Computed values

r2SCAN run on RaPbSi2O6 (Cmcm) finished: vibrational free energy (50 K) = 77 meV/atom, vibrational free energy (100 K) = 74 meV/atom, vibrational free energy (200 K) = 61 meV/atom, vibrational free energy (298 K) = 41 meV/atom, vibrational free energy (600 K) = -53 meV/atom, vibrational free energy (1000 K) = -231 meV/atom
r2SCAN+rVV10 run on Rb3InS3 (C2/m) finished: vibrational free energy (50 K) = 23 meV/atom, vibrational free energy (100 K) = 16 meV/atom, vibrational free energy (200 K) = -12 meV/atom, vibrational free energy (298 K) = -51 meV/atom, vibrational free energy (600 K) = -214 meV/atom, vibrational free energy (1000 K) = -490 meV/atom
r2SCAN run on 1:2 ordered perovskite Ba3MgTa2O9 finished: vibrational free energy (50 K) = 58 meV/atom, vibrational free energy (100 K) = 56 meV/atom, vibrational free energy (200 K) = 44 meV/atom, vibrational free energy (298 K) = 24 meV/atom, vibrational free energy (600 K) = -74 meV/atom, vibrational free energy (1000 K) = -261 meV/atom
r2SCAN+rVV10 run on La3AuGeSe7 (P6_3) finished: vibrational free energy (50 K) = 24 meV/atom, vibrational free energy (100 K) = 18 meV/atom, vibrational free energy (200 K) = -7 meV/atom, vibrational free energy (298 K) = -43 meV/atom, vibrational free energy (600 K) = -197 meV/atom, vibrational free energy (1000 K) = -461 meV/atom
r2SCAN+U run on CaMoSiO5 (C2/c) finished: vibrational free energy (50 K) = 77 meV/atom, vibrational free energy (100 K) = 76 meV/atom, vibrational free energy (200 K) = 68 meV/atom, vibrational free energy (298 K) = 53 meV/atom, vibrational free energy (600 K) = -27 meV/atom, vibrational free energy (1000 K) = -186 meV/atom
r2SCAN+rVV10 run on K2AuP (Cmcm) finished: vibrational free energy (50 K) = 23 meV/atom, vibrational free energy (100 K) = 16 meV/atom, vibrational free energy (200 K) = -11 meV/atom, vibrational free energy (298 K) = -49 meV/atom, vibrational free energy (600 K) = -209 meV/atom, vibrational free energy (1000 K) = -482 meV/atom
r2SCAN run on SiO2 (Cc) finished: vibrational free energy (50 K) = 105 meV/atom, vibrational free energy (100 K) = 103 meV/atom, vibrational free energy (200 K) = 96 meV/atom, vibrational free energy (298 K) = 84 meV/atom, vibrational free energy (600 K) = 17 meV/atom, vibrational free energy (1000 K) = -121 meV/atom
r2SCAN+rVV10 run on MnPt3Se8 (R-3m) finished: vibrational free energy (50 K) = 30 meV/atom, vibrational free energy (100 K) = 26 meV/atom, vibrational free energy (200 K) = 6 meV/atom, vibrational free energy (298 K) = -24 meV/atom, vibrational free energy (600 K) = -161 meV/atom, vibrational free energy (1000 K) = -401 meV/atom
r2SCAN+rVV10 run on K2CuNbSe4 (Fddd) finished: vibrational free energy (50 K) = 24 meV/atom, vibrational free energy (100 K) = 17 meV/atom, vibrational free energy (200 K) = -9 meV/atom, vibrational free energy (298 K) = -46 meV/atom, vibrational free energy (600 K) = -205 meV/atom, vibrational free energy (1000 K) = -474 meV/atom
r2SCAN+rVV10 run on RbBiS2 (R-3m) finished: vibrational free energy (50 K) = 23 meV/atom, vibrational free energy (100 K) = 17 meV/atom, vibrational free energy (200 K) = -9 meV/atom, vibrational free energy (298 K) = -46 meV/atom, vibrational free energy (600 K) = -203 meV/atom, vibrational free energy (1000 K) = -472 meV/atom
r2SCAN+U run on quadruple perovskite ErCu3Fe4O12 finished: vibrational free energy (50 K) = 67 meV/atom, vibrational free energy (100 K) = 66 meV/atom, vibrational free energy (200 K) = 57 meV/atom, vibrational free energy (298 K) = 42 meV/atom, vibrational free energy (600 K) = -42 meV/atom, vibrational free energy (1000 K) = -208 meV/atom
r2SCAN+U run on Na3CrCl6 (P-31c) finished: vibrational free energy (50 K) = 31 meV/atom, vibrational free energy (100 K) = 27 meV/atom, vibrational free energy (200 K) = 7 meV/atom, vibrational free energy (298 K) = -23 meV/atom, vibrational free energy (600 K) = -159 meV/atom, vibrational free energy (1000 K) = -399 meV/atom